| formula | symmetry | experiment | method | formation energy per atom [eV atom⁻¹] |
|---|---|---|---|---|
| Rb2DyCuSe3 | P63/mmc | - | r²SCAN | -1.50 |
| monoclinic C2NCl5 | No. 11 | - | r2SCAN+D4 | -0.04 |
| tetragonal In3CuSb2Se2 | No. 115 | - | r2SCAN+rVV10 | -0.32 |
| monoclinic MnBr2·2H2O | No. 12 | - | r2SCAN+rVV10 | -1.13 |
| hexagonal CdNa6Se4 | No. 186 | - | HSEsol | -1.10 |
| orthorhombic PbK2O3 | No. 36 | - | r²SCAN | -1.37 |
| monoclinic Ba2SiO4 | No. 11 | Ba2SiO4 (Pnma): formation enthalpy -2284.9 kJ/mol, or -3.383 eV/atom (298 K) | GGA-PBE | -2.93 |
| UZrIr6 | P4/mmm | - | r²SCAN | -0.77 |
| YNi4Al8 | I4/mmm | - | GGA-PBE | -0.59 |
| tetragonal Ni2FeLiSb2 | No. 122 | - | r²SCAN | -0.28 |
| CeCrOsO6 | P-31c | - | r2SCAN+U | -2.38 |
| trigonal LuLi3F6 | No. 163 | - | r²SCAN | -3.61 |
| cubic RhNaRb2F6 | No. 225 | - | GGA-PBE | -2.38 |
| tetragonal Be4Pt4Y | No. 129 | - | GGA-PBEsol | -0.87 |
| Gd3Pt2Au4In3 | I4/mmm | - | r²SCAN | -0.80 |
| monoclinic TiTeI2 | No. 12 | - | HSE06 | -0.81 |
| orthorhombic Pt2Rh | No. 62 | - | GGA-PBE | 0.00 |
| rock-salt LiBr | No. 225 | formation enthalpy -83.9 kcal/mol (NaCl type, 298 K) | r2SCAN+U+rVV10 | -1.74 |
| tetragonal Co2LiAsP | No. 123 | - | r²SCAN | -0.45 |
| Cs2BaNb4Se12 | Cm | - | r2SCAN+rVV10 | -1.14 |
| cubic perovskite YbCsF3 | - | - | PBE0 | -3.48 |
| Cs3V2Cl9 | P63/mmc | - | r2SCAN+U | -1.92 |
| monoclinic VO2H2 | No. 12 | - | r2SCAN+rVV10 | -1.55 |
| Ta6Co7 | R-3m | - | GGA-PBE | -0.26 |